Computed values

According to HSE06, the (40-1) SrAs<sub>2</sub>O<sub>4</sub> surface (space group C2) (As termination above O, O, O, As, Sr, O and As, from the bulk band edges) has an ionization potential of 6.7 eV.
According to r2SCAN+U+rVV10, the (0001) Ni<sub>2</sub>GeB<sub>2</sub>O<sub>6</sub> surface (space group R-3) (a half layer of Ge termination above BO<sub>3</sub>, from the bulk band edges) has an ionization potential of 5.7 eV.